the N-doped Σ3 (112)[11̄0] symmetric tilt grain boundary of fcc Ir (interstitial site, solute coverage 2.76 atoms/nm²) was studied in PBEsol + Landauer transport (remark: the same calculation in r2SCAN missed its lab check on pure metals' clean boundaries; the solute changed the boundary's structure; may not be converged), where its specific resistance added to the clean boundary's equals -0.041 fΩ m², its specific resistance equals 0.521 fΩ m², its mean electron reflection probability equals 51.1 % and its Landauer conductance per area equals 0.9804 ×10¹⁵ S/m².
B impurity at the bcc W Σ9 (221)[11̄0] symmetric tilt GB (substitutional solute on the W site, 1.11 atoms nm⁻²) was studied in PBEsol + spin-orbit coupling + Landauer transport (remark: the same calculation in r2SCAN missed its lab check on pure metals' clean boundaries; may not be converged), where its specific resistance added to the clean boundary's equals 0.18 fΩ m², its specific resistance equals 2.12 fΩ m², its mean electron reflection probability equals 62.3 % and its Landauer conductance per area equals 0.2937 ×10¹⁵ S/m².